First-principles data

r²SCAN + one-dimensional multiphonon theory with HSE06 coupling predicts that interstitial Mn in zinc-blende SiGe (F-43m) (an ordered alloy, net spin 4 μB at charge +1 and 3 μB at charge 0) (remark: the spin is unsure; the carrier changes its orbital on the way; from an extrapolated curve; other routes probably dominate; such values missed their lab check badly, and real capture can be far faster) has a direct NMP hole capture cross section, 300 K, charge state 0 of 8.5e-23 cm².